Mg2HgZnTe4 (P-4m2), Ga substituting for Hg, 1 in 4
functional: r2SCAN
remark: doubtful
net spin moment of the cell: 0.250 μB
largest spin moment on one atom: 0.055 μB

In2MnTeO8 (Cmmm), Tl substituting for In, 12.5% Tl
functional: r2SCAN
net spin moment of the cell: 12 μB
largest spin moment on one atom: 2.654 μB

K2NaInBr4 (P2/m, #10), neutral missing K atom (site 2 of 2), simulation box of 32 atoms
functional: PBE0-1/3
net spin moment of the cell: 1 μB
largest spin moment on one atom: 0.102 μB

BaMg2Sb2 (I4/mmm, #139), neutral missing Sb atom, simulation box of 45 atoms
functional: vdW-DF-cx
remark: doubtful
net spin moment of the cell: 0.000 μB
largest spin moment on one atom: 0.000 μB

InAl2N3 (R3), neutral Al vacancy (site 2 of 2), 24-atom cell
functional: r2SCAN+D4
net spin moment of the cell: 3 μB
largest spin moment on one atom: 0.625 μB

Rb2Ag2SeTe (P-6m2, #187), neutral Ag on the Te site, simulation box of 24 atoms
functional: PBEsol
remark: doubtful
net spin moment of the cell: 0.327 μB
largest spin moment on one atom: 0.026 μB

fergusonite calcium molybdate, Mo-site Ge, site fraction 1/4
functional: r2SCAN-L
net spin moment of the cell: 2 μB
largest spin moment on one atom: 0.598 μB

PNF2 (Cmc21, #36), P-site Mo, site fraction 1/8
functional: SOGGA
net spin moment of the cell: 1.001 μB
largest spin moment on one atom: 0.748 μB

Ruddlesden–Popper Sr3Ti2O7 (I4/mmm, #139), Ti-site W, site fraction 1/4
functional: PBEsol
remark: doubtful: the moment doesn't fit the electron count, so bands are partly filled on this k-mesh
net spin moment of the cell: 0.587 μB
largest spin moment on one atom: 0.218 μB

Ba2ZrTiO6 (Fm-3m, #225), Ti-site Sb, site fraction 1/4
functional: LDA
remark: doubtful
net spin moment of the cell: 0.119 μB
largest spin moment on one atom: 0.024 μB

cadmium silicon phosphide chalcopyrite, Cd-site Mn, site fraction 1/10
functional: HLE17
net spin moment of the cell: 5.004 μB
largest spin moment on one atom: 4.415 μB

silicon carbide (SiC) (P3m1, #156), Si-site W (site 1 of 5), site fraction 1/20
functional: PBEsol
remark: doubtful: the moment doesn't fit the electron count, so bands are partly filled on this k-mesh
net spin moment of the cell: 1.121 μB
largest spin moment on one atom: 0.729 μB